amorphous InGaZnO4 (cooled at 270 K/ps), In atom (bonded to 6 O; 3.85 Å from the defect) at interstitial H (charge +1; as a hydroxyl; nearest metals Zn at 2.6 Å, Ga at 2.7 Å, In at 2.7 Å, Zn at 2.7 Å and Zn at 2.8 Å); HSE06 on r2SCAN geometries (remark: such values missed their lab check, which had only other elements; a learned potential made the glass; the sign means little, as η is near 1); QCC C_Q for In-115: 158 MHz
gas-phase dissociative electron attachment e⁻ + AlCpH → AlH + Cp⁻; r2SCAN-D4//ωB97X-D3(BJ) (remark: not checked against measurements); thermodynamic threshold energy at 0 K: 0.70 eV